MnCoAgF6 in #150 by PBE+U -> maximum spin magnetic moment on a single atom 4.080 Bohr magnetons
Mo2Cr2CN3 in P-3m1 by PBEsol -> ρ 8.065 g/cm³, ⟨dNN⟩ 2.071 Å, unit-cell parameter a 2.793 Å, unit-cell edge length c 21.32 Å